{"formula": "AlB2-type NbB2", "sg": "P6/mmm", "case": "neutral B vacancy, B-rich", "xc": "DFT (r2SCAN)", "energy of formation [eV]": 0.17}